DFT results

With HSE06, we obtain for interstitial H near the a-HfO2/a-InGaZnO4 interface (5.4 Å into the amorphous InGaZnO4 from interface 2, bonded to 1 O at charge +1, bonded to 1 O at charge -1) (remark: one site in one model; one charge is only metastable; the H stays a proton, with its electrons on the stack's own atoms; its depth differs with its charge; this method missed its lab check; includes rebonding) an optical (vertical) transition level ε_opt(0→+1) with respect to the valence band maximum of amorphous InGaZnO4 of 2.13 eV, a Franck-Condon relaxation energy in charge state +1 after the vertical transition from 0 of 2.02 eV and a ΔQ between the relaxed geometries of charge states +1 and 0 of 15.1 amu^½ Å.
Calculations on oxygen vacancy near the a-SiO2/a-InGaZnO4 interface (0.7 Å into the amorphous InGaZnO4 from interface 2, at a site bonded to 1 In + 1 Si + 1 Zn) with HSE06 (remark: one site in one model; one charge is only metastable; the glass itself may hold the carrier; this method missed its lab check; includes rebonding) yield an optical (vertical) transition level ε_opt(0→+1) with respect to the valence band maximum of amorphous InGaZnO4 of 0.95 eV, a Franck-Condon relaxation energy in charge state +1 after the vertical transition from 0 of 2.01 eV and a ΔQ between the relaxed geometries of charge states +1 and 0 of 12.6 amu^½ Å.